DFT results

Compound & Case & Functional & Voronoi atomic spin population ρ [electrons] \\
\hline
m-HfO$_{2}$ & iridium interstitial ($\mathrm{Ir_{i}}$), charge +2, spin 1/2, about Ci symmetry, nucleus: Hf with 7 O at 2.04 to 2.26 Å, 3.78 Å from the atom with the most spin, mean of 2 alike & PBEsol on HSE06 geometries & -0.001 \\
4H-SiC & complex formed by magnesium incorporated on the silicon sublattice and phosphorus incorporated on the carbon sublattice ($\mathrm{Mg_{Si}}$–$\mathrm{P_{C}}$), 4H polytype, charge +1, spin 1, on the quasi-cubic site of C and the quasi-cubic site of Si, about Cs symmetry, nucleus: Si with 4 C at 1.86 to 1.92 Å, 1.89 Å from the atom with the most spin, mean of 2 alike & DD-PBE0 on HSE06 geometries & 0.013 \\